Simulation summary

When a surface Zr atom (bonded to 6 O, and to Cl of the adsorbate; 1.3 Å below the adsorbate-free surface's top heavy atom) beside reacted HCl (split into Cl (on Zr) and H (on O)) on clean (-111)-oriented monoclinic ZrO$_{2}$ surface (coverage 0.75 per nm²) is calculated with r2SCAN on r2SCAN+rVV10 geometries (remark: other products may be lower), the net Bader charge of the zirconium atom in the ground state is 2.63 e and the atoms-in-molecules (AIM) charge on Zr with the core vacancy present and its charge counted is 2.65 e.